- orthorhombic ordered Sn0.2Si0.8 [Imm2], cell parameters taken from GeSi4: PBEsol calculated band-gap energy 0.00 eV
- rhombohedral GdGa3O6 [R3], under uniaxial strain of +2.4% in the [0001] direction: HSE06 calculated band-gap energy 4.42 eV
- rhombohedral Zr2VAl3 [R-3m], under uniaxial strain of -2.4% in the [0001] direction: TM calculated band-gap energy 0.00 eV
- Y3BiSe4F4 [P3m1]: HSE06+D3(BJ) calculated band-gap energy 2.54 eV